Simulation summary

crystal, space group, functional, remark, E_form [eV per atom]
bismuth selenide BiSe2, R-3m, rVV10, -, -0.1
thallium nickel aluminum fluoride TlNiAlF6, P312, HSE, doubtful: it includes the strain energy of another functional's geometry, -2.9
chromium silver zinc sulfide Cr4AgZnS8, F-43m, r²SCAN+rVV10, -, -1.0
europium germanide EuGe3, P6_3/mmc, r²SCAN, -, -0.4
C42H24N16Se2, P-1, r²SCAN+rVV10, -, 0.2
BeGeN2, I-42d, RPA@r²SCAN, -, -0.8
Pb2HfTiO6, Fm-3m, MS1, doubtful: it includes the strain energy of another functional's geometry, -2.5
Ta-Co compound TaCo, R-3m, rSCAN, doubtful: it includes the strain energy of another functional's geometry, 0.2
silver zinc tin sulfide Ag2ZnSnS4, Ama2, SevenNet-l3i5 (machine-learned potential), -, -0.4
Sr2Pt3ZnSb4, P-4m2, GGA-PBEsol, -, -0.7
PbTa5C3Ge3, P3m1, r²SCAN, -, 0.2
copper ruthenium bromide CuRuBr6, C2/m, PET-OMat-S (machine-learned potential), doubtful: it includes the strain energy of another functional's geometry, -0.4
MgTaPtAu, P4mm, RPA@r²SCAN, -, -0.5
Cu3IrGa8, Pm-3m, r²SCAN, -, -0.2
LaScPtPdZn4, Amm2, PET-OMat-S (machine-learned potential), -, -0.6
hafnium tin selenide HfSn4Se10, P-3m1, LDA, doubtful: it includes the strain energy of another functional's geometry, -0.5